Chevrel phase Mo₆InSe₈, r2SCAN-relaxed structure
functional: DFT-r2SCAN
product ρλ of resistivity and mean free path (constant mean free path, along a): 44.2 ×10⁻¹⁶ Ω m²
product ρλ of resistivity and mean free path (constant mean free path, along c): 39.3 ×10⁻¹⁶ Ω m²
product ρλ of resistivity and mean free path (constant mean free path, from the conductivity's mean over directions): 42.4 ×10⁻¹⁶ Ω m²